Computed values

Compound  Space group  Method  Remark  Formation energy per atom [eV/atom]  observed
ordered Zr0.5Ti0.5SSe  Cm  vdW-DF-C09  doubtful: it includes the strain energy of another functional's geometry  -1.5  -
MgMoO4 (magnesium molybdate)  P4/nbm  SCAN+rVV10  -  -2.5  MgMoO4 (monoclinic, C2/m): formation enthalpy -1400.4 kJ/mol (298 K)
Sn4Sr  Cmcm  hybrid DFT (HSE06)  doubtful: it includes the strain energy of another functional's geometry  -0.3  -
Ta3Nb5N6  Amm2  hybrid DFT (HSE06)  -  -1.1  -
TiTa2Sr3O9  P-3m1  hybrid DFT (HSE06)  -  -3.1  -
NiV2TiSi2  R-3m  SevenNet-l3i5 (machine-learned potential)  -  -0.1  -
Al7Ga2W2  C2/m  PET-OMat-S (machine-learned potential)  -  -0.1  -
Sc5MoN6  C2/m  DFT (PBEsol)  -  -1.8  -